## AuSn2Sb2 (Aea2), (100) slab, film 9.9 angstroms in thickness
PET-OMat-S (machine-learned potential) results
surface energy γ: 0.17 J m⁻²

## CoNiGeSi (P21), (100) slab, film 13.7 angstroms in thickness
PBEsol results
remark: doubtful: it includes the strain energy of another functional's geometry
surface energy γ: 1.47 J m⁻²

## CuAl2-type AgIn2, (101) slab, film 8.9 angstroms in thickness
PBEsol results
remark: doubtful: it includes the strain energy of another functional's geometry
surface energy γ: 0.64 J m⁻²

## Ni2GeSi (Pmm2), (110) slab, film 4.5 angstroms in thickness
MACE-MPA-0 (machine-learned potential) results
surface energy γ: 0.82 J m⁻²

## Mg3ZnO4 (R-3m), (11-20) surface, 4.5 Å film
PET-OMat-S (machine-learned potential) results
surface energy γ: 2.03 J m⁻²

## Nb2TaCN2 (I4mm), (110) slab, film 6.6 angstroms in thickness
LDA results
remark: doubtful: it includes the strain energy of another functional's geometry
surface energy γ: 1.81 J m⁻²

## copper gallium sulfide (P3m1), (11-20) slab, film 7.5 angstroms in thickness
PBEsol results
surface energy γ: 0.31 J m⁻²

## Bh CoPt (P-6m2), (11-20) slab, film 9.4 angstroms in thickness
PBEsol results
surface energy γ: 2.44 J m⁻²

## molybdenum phosphide (P63/mmc), (10-10) slab, film 11.1 angstroms in thickness
MACE-MPA-0 (machine-learned potential) results
surface energy γ: 1.64 J m⁻²

## MgCuAs (P4/nmm), (001) slab, film 6.3 angstroms in thickness
PBE results
surface energy γ: 0.56 J m⁻²

## titanium aluminide (P-6m2), (11-20) slab, film 5.7 angstroms in thickness
MACE-MPA-0 (machine-learned potential) results
surface energy γ: 1.54 J m⁻²

## GeSiO4 (P21/c), (010) slab, film 4.3 angstroms in thickness
SevenNet-0 (machine-learned potential) results
surface energy γ: 0.78 J m⁻²

## hexagonal FeTe (P63/mmc), (10-10) surface, 7.1 Å film
CHGNet 0.3.0 (machine-learned potential) results
surface energy γ: 0.34 J m⁻²

## RbC8 (P6/mmm), (10-10) surface, 12.9 Å film
LDA results
surface energy γ: 3.09 J m⁻²

## TaNbAl6 (C2/m), (010) surface, 5.8 Å film
PBE results
surface energy γ: 2.00 J m⁻²

## SrBi3 (Pm-3m), (111) slab, film 11.5 angstroms in thickness
vdW-DF-cx results
surface energy γ: 0.62 J m⁻²

## beta-germanium nitride (P63/m), (0001) slab, film 4.6 angstroms in thickness
PBE results
remark: doubtful: it includes the strain energy of another functional's geometry
surface energy γ: 1.99 J m⁻²

## MnP-type platinum silicide, (001) slab, film 8.9 angstroms in thickness
PET-MAD-S 1.6 (machine-learned potential) results
surface energy γ: 1.58 J m⁻²

## GaAlAs2 (P3m1), (11-20) slab, film 16.0 angstroms in thickness
r2SCAN results
surface energy γ: 0.71 J m⁻²

## TiSi3C4 (P3m1), (11-20) slab, film 4.7 angstroms in thickness
LDA results
remark: doubtful: it includes the strain energy of another functional's geometry
surface energy γ: 2.70 J m⁻²

## rutile-type PdF2 (P42/mnm), (100) surface, 7.2 Å film
PBEsol results
surface energy γ: 0.49 J m⁻²

## ferroelectric orthorhombic hafnia, (100) slab, film 5.2 angstroms in thickness
PBEsol results
surface energy γ: 2.85 J m⁻²

## Na2LiNi3O6 (P-1), (001) slab, film 18.6 angstroms in thickness
PBE results
remark: doubtful: it includes the strain energy of another functional's geometry
surface energy γ: 0.47 J m⁻²

## Zn2Al3 (Immm), (001) slab, film 14.1 angstroms in thickness
PET-MAD-S 1.6 (machine-learned potential) results
surface energy γ: 1.07 J m⁻²

## diniobium carbide (P-3m1), (10-10) slab, film 13.6 angstroms in thickness
PBEsol results
remark: doubtful: it includes the strain energy of another functional's geometry
surface energy γ: 3.35 J m⁻²

## TaNSe (P21/c), (010) slab, film 11.5 angstroms in thickness
LDA results
surface energy γ: 1.07 J m⁻²

## ZrTiNbN3 (Imm2), (010) slab, film 8.8 angstroms in thickness
WC results
remark: doubtful: it includes the strain energy of another functional's geometry
surface energy γ: 1.69 J m⁻²

## ScGaAlN3 (I4mm), (110) slab, film 8.6 angstroms in thickness
PBEsol results
surface energy γ: 1.04 J m⁻²

## brookite titanium dioxide (Pbca), (010) slab, film 9.3 angstroms in thickness
PBE results
surface energy γ: 0.80 J m⁻²
experimental value: TiO2 (brookite, Pbca): mean surface energy 1 J/m² (calorimetry)

## HfTaNbC3 (I4mm), (110) surface, 9.0 Å film
r2SCAN results
surface energy γ: 1.56 J m⁻²

## VTaC2 (P4/mmm), (110) slab, film 4.3 angstroms in thickness
PBEsol results
surface energy γ: 1.83 J m⁻²

## iron palladium (P-6m2), (11-20) slab, film 4.1 angstroms in thickness
MACE-MPA-0 (machine-learned potential) results
surface energy γ: 1.64 J m⁻²